formula & symmetry & case & method & computed Eg [eV] \\
\hline
CTe₂ & #136 & at 2 GPa & HISS & 0.83 \\
B₂PAs & #156 & +2.4% biaxial strain in the (0001) plane & HSE06@PBE & 1.61 \\
Ba₂GaO₃Br & #129 & - & HSE06 & 3.32 \\
K2CaTiSe4 & P-1 & P2/m order & r2SCAN & 0.38 \\
As₄Te₃ & #166 & +1.6% biaxial strain in the (0001) plane, other dimensions held & LDA & 0.00 \\
Bi₂Sn₃P₆ & #160 & on the lattice of Bi2Sn3As6 & vdW-DF-cx & 0.00 \\
Pt₂Tl₃ & #164 & - & HSE06 & 0.00 \\
TaPt₂S₂Se₄ & #156 & -1% uniaxial strain along [11-20] & r2SCAN+D3(BJ) & 0.00 \\